Calculated properties

| crystal | symmetry | case | method | remark | result |
|---|---|---|---|---|---|
| Mg4Au5Al | P4/mmm | - | HISS | - | near-Fermi-level density of states (DOS, window half-width ≈ 0.2 eV) 0.210 states/eV per atom |
| BaSrIrGa | R3m | (11-20) surface, 4.3 Å film | HSEsol+SOC | doubtful | near-Fermi-level density of states (DOS, window half-width ≈ 0.2 eV) 0.559 states/eV per atom |
| orthorhombic SiY3(010) | #62 | 13.6 Å thin film | HSE06 | doubtful: it includes the strain energy of another functional's geometry | surface energy γ 1.14 J/m^2 |
| tetragonal Al2Sc9Zr | #123 | point defect Ga_Al, 1-in-4 replacement | r2SCAN+D3(BJ)-ATM+SOC | - | near-Fermi-level density of states (DOS, window half-width ≈ 0.4 eV) 1.238 states/eV per atom |
| Ba6Ni5O15 | R32 | As substituting for Ni (site 2 of 3), 1 in 5 | PBEsol | - | net magnetic moment of the simulation cell (spin only) 3 μ_B; maximum atom-resolved spin moment 1.456 μ_B |
| tetragonal Mo2NiRu(100) | #139 | 5.7 Å thin film | rMS-RPBEl | doubtful: it includes the strain energy of another functional's geometry | surface energy γ 3.05 J/m^2 |
| NbV3Cr2Co2 | I4mm | - | r2SCAN+rVV10 | doubtful | mean atomic volume 12.7 Å³ per atom |
| tetragonal InIrRhZr | #119 | - | r2SCAN | - | unit-cell parameter a 4.354 angstrom; unit-cell edge length c 7.169 angstrom |
| monoclinic ordered Ga0.2Al0.8P0.2As0.8 | #8 | - | HSE06 | - | mean atomic volume 22.4 Å³ per atom |
| 12H-CdI2 | #164 | two-dimensional (2D) nanosheet, 2-layer slab | LDA | - | EA 3.86 eV |
| tetragonal Al5CoPd4 | #123 | - | PBEsol+DMFT | - | long-time d-shell moment in the paramagnet (maximum over sites) 0.319 μ_B; largest equal-time local magnetic moment of any d shell 1.328 μ_B; m*/m_band 1.333 |
| U2N3 | P-3m1 | - | PBEsol | - | magnetization M 0.60 μB/atom |
| tetragonal CuMnZn6 | #123 | - | r2SCAN | - | unit-cell parameter a 3.924 angstrom; unit-cell edge length c 7.027 angstrom |
| trigonal Ca2Cu3 | #164 | - | r2SCAN | - | near-Fermi-level density of states (DOS, window half-width ≈ 0.2 eV) 0.493 states/eV per atom |
| rhombohedral AlGa3In2N6 | #146 | - | DD-r2SCANH | - | calculated maximum gap around the Fermi energy 2.688 eV; calculated HOMO-LUMO gap 2.688 eV |
| Au5Ag | P4/mmm | neutral Au vacancy (site 3 of 3), 24-atom cell | r2SCAN | - | near-Fermi-level density of states (DOS, window half-width ≈ 0.4 eV) 0.284 states/eV per atom |